DFT-r2SCAN run on Ag₃Au₈, thin film exposing the (100) face, about 13 Å thick ({510} on the underlying cubic axes), with Cu for the outermost Au finished: DOS within ~0.2 eV of E_F = 0.265 states/eV per atom
DFT-r2SCAN run on Ga₂NTi₃ [P4₁32], (0 0 1) surface, 10.2 Å film finished: DOS within ~0.2 eV of E_F = 0.669 states/eV per atom
DFT-r2SCAN run on NbTa₁₀ [C2/m], (0 0 1) surface, 7.1 Å film finished: DOS within ~0.2 eV of E_F = 0.929 states/eV per atom
DFT (LDA) run on CoNb₂ [I4/mcm] finished: DOS within ~0.2 eV of E_F = 0.918 states/eV per atom
r²SCAN+D4 run on InAuSb2 [P3m1], (11-20) surface, 4.3 Å film finished: DOS within ~0.2 eV of E_F = 0.725 states/eV per atom
DFT-PBEsol run on Cr₂MoN₄W [P-6m2], (11-20) surface, 5.6 Å film (remark: doubtful) finished: DOS within ~0.2 eV of E_F = 0.636 states/eV per atom, electron spin polarization in an energy window around E_F = -0.57 %, largest on-site spin moment = 1.589 μ_B
HSE12s run on AgAl₂V [P4/mmm] finished: DOS within ~0.2 eV of E_F = 0.231 states/eV per atom, average band velocity magnitude at E_F = 4.173 10⁵ m/s
DFT-HSE06 run on RuB2 [Pmmn] finished: DOS within ~0.2 eV of E_F = 0.124 states/eV per atom
rVV10 run on LaSSeY [R3m] finished: DOS within ~0.2 eV of E_F = 0.463 states/eV per atom, average band velocity magnitude at E_F = 4.636 10⁵ m/s
DFT-HSE06 run on Ir₃Ru₂Zn [P4/mmm] finished: DOS within ~0.2 eV of E_F = 0.517 states/eV per atom
r²SCAN+rVV10+SOC run on BaGaPt [P2₁3], (0 0 1) surface, 13.6 Å film finished: DOS within ~0.2 eV of E_F = 0.528 states/eV per atom
HSE03 run on Al₂Ca₂Ga [C2/m], (0 1 0) surface, 4.5 Å film finished: DOS within ~0.2 eV of E_F = 0.462 states/eV per atom
DFT-HSE06 run on Zr₂C (dizirconium carbide) [R-3m], (10-11) surface, 11.3 Å film finished: DOS within ~0.2 eV of E_F = 0.407 states/eV per atom
HISS+SOC run on Ta3Mn [P4/mmm] finished: DOS within ~0.2 eV of E_F = 0.459 states/eV per atom, average band velocity magnitude at E_F = 6.398 10⁵ m/s
PBEsol+SOC run on B35 iron germanide, (10-11) surface, 4.8 Å film finished: DOS within ~0.2 eV of E_F = 0.649 states/eV per atom, largest on-site spin moment = 1.931 μ_B, maximum magnitude of the site-projected orbital moment = 0.056 μ_B
DFT-r2SCAN run on BaPt₃ [R-3m], (10-10) surface, 3.9 Å film finished: DOS within ~0.2 eV of E_F = 0.708 states/eV per atom
DFT-HSE06 run on Mg6Si2N [Fm-3m], (111) surface, 19.5 Å film finished: DOS within ~0.2 eV of E_F = 0.261 states/eV per atom
r²SCAN+SOC run on Ru₂SnU₂ [P4/mbm], (1 0 0) surface, 7.5 Å film finished: DOS within ~0.2 eV of E_F = 1.949 states/eV per atom
DFT (LDA) run on CuMg₂Ni [Fm-3m], (1 1 0) surface, 8.7 Å film finished: DOS within ~0.2 eV of E_F = 0.484 states/eV per atom
DFT-PBEsol run on Sc₄Zn [I4/mmm], (1 0 1) surface, 6.4 Å film finished: DOS within ~0.2 eV of E_F = 1.922 states/eV per atom
vdW-DF-C09 run on Rh₃TaTi₂ [P4/mmm], (1 1 0) surface, 8.2 Å film finished: DOS within ~0.2 eV of E_F = 0.963 states/eV per atom
DFT-HSE06 run on TiW3 [Immm], (010) surface, 6.6 Å film finished: DOS within ~0.2 eV of E_F = 0.834 states/eV per atom
mBEEF run on MgN₃Zr₂ [Pnma], (0 0 1) surface, 14.3 Å film finished: DOS within ~0.2 eV of E_F = 0.220 states/eV per atom
DFT (LDA) run on MoSi₂Ta₃ [Fmm2], (1 1 0) surface, 8.7 Å film finished: DOS within ~0.2 eV of E_F = 0.709 states/eV per atom